Computed values

We ran HSE06 hybrid DFT on K on Zr's site in ZrO2 in P42/nmc (remark: this charge state isn't settled) and found that its nearest-neighbour K–O distance, charge state -1 is 2.42 angstrom, its off-center distance of the K dopant, charge state -1 is 0.22 angstrom, its nearest-neighbour K–O distance, charge state -3 is 2.43 angstrom and its off-center distance of the K dopant, charge state -3 is 0.02 angstrom.
When K incorporated on the Ta sublattice (K$_{Ta}$) in B-Ta$_{2}$O$_{5}$ in C2/c, No. 15 is calculated with r2SCAN meta-GGA (remark: this charge state isn't settled), the nearest-neighbour K–O distance, charge state +4 is 2.51 angstrom, the off-center distance of the K dopant, charge state +4 is 0.98 angstrom, the nearest-neighbour K–O distance, charge state +1 is 2.45 angstrom, the off-center distance of the K dopant, charge state +1 is 1.26 angstrom, the nearest-neighbour K–O distance, charge state -1 is 2.45 angstrom and the off-center distance of the K dopant, charge state -1 is 0.99 angstrom.
We ran DD-RSH-CAM on K on Hf's site in HfO2 in P42/nmc (remark: this charge state isn't settled) and found that its nearest-neighbour K–O distance, charge state +1 is 2.35 angstrom, its off-center distance of the K dopant, charge state +1 is 0.12 angstrom, its nearest-neighbour K–O distance, charge state 0 is 2.32 angstrom, its off-center distance of the K dopant, charge state 0 is 0.18 angstrom, its nearest-neighbour K–O distance, charge state -3 is 2.45 angstrom and its off-center distance of the K dopant, charge state -3 is 0.00 angstrom.
When K incorporated on the Si sublattice (K$_{Si}$) in α-quartz SiO$_{2}$ in P3$_{2}$21, No. 154 is calculated with HSE06 hybrid DFT (remark: this charge state isn't settled), the nearest-neighbour K–O distance, charge state +2 is 2.54 angstrom, the off-center distance of the K dopant, charge state +2 is 1.98 angstrom, the nearest-neighbour K–O distance, charge state +1 is 2.50 angstrom, the off-center distance of the K dopant, charge state +1 is 1.96 angstrom, the nearest-neighbour K–O distance, charge state -1 is 2.34 angstrom and the off-center distance of the K dopant, charge state -1 is 1.74 angstrom.
We ran DD-RSH-CAM on K at an interstitial site (K$_{i}$) in Cu$_{2}$O in Pn-3m, No. 224 (remark: the guest may have taken a host atom's site; this charge state isn't settled) and found that its nearest-neighbour K–O distance, charge state +1 is 2.38 angstrom.